DFT results

formula, case, functional, remark, result
Fd-3m Pd13Te3(100) on Fm-3m SrS(100), -, r²SCAN+rVV10, this method failed a lab check: work of separation, work of separation 1.16 J/m²
Nb2AlC/AlSb(001) interface, -, DFT (r2SCAN), -, interface energy 1.22 J/m²
ZrTe(10-10) [P-6m2]/ZnSnP2(110) [I-42d] interface, -, r²SCAN+rVV10, this method failed a lab check: work of separation, work of separation 0.51 J/m²
Te(10-10) [P3121]/InN(10-10) [P63mc] interface, -, r²SCAN+rVV10, -, work of separation 0.95 J/m²; shortest distance across 2.16 Å; interface dipole 0.11 eV
Sn replacing Ga or In at the interface of In0.5Ga0.5As grown on InP(001), 0.72 x 10^14 cm^-2, DFT (r2SCAN), -, segregation energy (from the interior of InP) -0.19 eV; segregation energy (from the interior of In0.5Ga0.5As) 0.07 eV
BaPd(010) [Cmcm]/C(110) [Fd-3m] interface, -, r²SCAN+rVV10 with HSE06 band edges, this method failed a lab check: a barrier's change between two metals on one substrate, electron barrier 3.77 eV; hole barrier 1.54 eV
SrTiO3(110) [Pm-3m]/Ca3SnO(110) [Pm-3m] interface, -, r²SCAN+rVV10, -, work of separation 1.13 J/m²; shortest distance across 2.28 Å; interface dipole 1.50 eV
Hf on Ga2AsP(001), -, r²SCAN with HSE06 band edges, this method failed a lab check: a barrier's change between two contacts on one III–V crystal; this method failed a lab check: a barrier's change between two nitrides or other such compounds on Si or Ge, electron barrier 0.80 eV; hole barrier 1.01 eV
P4mm BaTiO3(100) on Fd-3m ZnCr2O4(100), -, r²SCAN+rVV10 with HSE06 band edges, -, valence offset (film less substrate) 0.42 eV; conduction offset (film less substrate) -0.55 eV
4H SiC(10-10) on Ibam SiSe2(100), -, r²SCAN+rVV10 with HSE06 band edges, -, valence offset (film less substrate) -0.06 eV; conduction offset (film less substrate) 0.43 eV
arsenic replacing silicon at the sevenfold interface between CoSi2(001) and Si(001), 1.69 x 10^14 cm^-2, DFT (r2SCAN), the contact is strongly strained; the reference site may not be converged; an idealized interface; this method failed its lab check, segregation energy (from the interior of Si) -0.53 eV; segregation energy (from the interior of CoSi2) -0.76 eV; partition energy (inside CoSi2 less inside Si) 0.23 eV
"interface between crystalline Ti3ZrC4 and a-Al2O3, with 7 interfacial O atoms per nm²", -, DFT (r2SCAN), a learned potential made the glass, work function of the parted electrode 4.746 eV